DFT results

When the breaking of the Ga-As bond in a cluster model of GaAs, Ga(OH)2(H2O)-AsH2, on reaction with OH⁻ in the aqueous phase (1 further explicit water, etchant at 1 mol/L, hydrolysis) is calculated with PBE0-D3(BJ)/SMD//B3LYP-D4 (remark: this method missed its lab check; includes the metal's uptake of water; the metal may hold too few waters; with so few waters the separated reactants lie too high, so the etchant seems too reactive), the G(INT) − G(separated reactants), bond broken, no new non-aqua group on the metal, 25 °C is 3.4 kJ/mol. When the aqueous cleavage of the Si-O bond of Si(CH3)2-O in the ring Si(CH3)2O(SiH2O)3 (a cluster model of a low-k organosilicate) by acid hydrolysis with H3O⁺ (with 3 extra explicit water molecules and 1 M etchant, via an associative route) is calculated with ωB97M-V/C-PCM//B3LYP-D4 (remark: this method missed its lab check; a structure keeps a stray imaginary mode; probably too high, as the hydronium must stay beside the bond), the Gibbs free energy of the intermediate (adduct) relative to the separated reactants at 25 °C is 102.6 kJ/mol. When the aqueous cleavage of the Si-O bond of SiF-O at a corner of the cube Si8O12, whose other corners bear H (a cluster model of SiO2) by H3PO4 (3 further explicit waters, etchant at 1 mol/L, associative path) is calculated with ωB97M-V/SMD//B3LYP-D4 (remark: this method missed its lab check), the Gibbs free energy of the intermediate (adduct) relative to the separated reactants at 25 °C is 52.7 kJ/mol and the relative Gibbs energy of TS2 at 25 °C (Si-O cleavage and 2 H transfers, separated reactants set to zero) is 75.5 kJ/mol. We ran ωB97M-V/SMD//B3LYP-D4 on aqueous-phase Ga–N bond scission in the GaN cluster model Ga(OH)2(H2O)-NHGa(OH)2(H2O) by HO2⁻ without O–O cleavage in the anion (microsolvated by 3 extra waters, 1 mol/L etchant, metal binds the entering ligand first) (remark: this method missed its lab check; includes the metal's uptake of water; the metal may hold too few waters; forms with a further bridge, which can be much lower, were left out) and found that its ΔG(separated reactants → intermediate) at 25 °C, with the bond still intact and a new ligand other than water on the metal is -52.5 kJ/mol. We ran ωB97M-V/C-PCM//B3LYP-D4 on the aqueous oxidation of the Ga-P bond of Ga(OH)2(H2O)-PH2 (a cluster model of GaP) by Br2 (3 further explicit waters, etchant at 1 mol/L, multistep oxidation) (remark: this method missed its lab check; includes the metal's uptake of water; the metal may hold too few waters) and found that its Gibbs energy of the intermediate relative to the separated reactants (with the bond whole and no new group other than water on the metal after the oxidant has split, 25 °C) is -173.3 kJ/mol. We ran LC-ωPBE-D3(BJ)/SMD//B3LYP-D4 on the cleavage of the Si–Br bond in Si(SiH3)3–Br (a cluster model of halogen-etched silicon) by H3PO4 in aqueous solution (with 3 extra explicit water molecules and 1 M etchant, via an associative route) (remark: this method missed its lab check) and found that its Gibbs free energy of the intermediate (adduct) relative to the separated reactants at 25 °C is 10.2 kJ/mol and its ΔG(separated reactants → TS2) for Si–Br bond cleavage with transfer of hydrogen at 25 °C is 14.8 kJ/mol.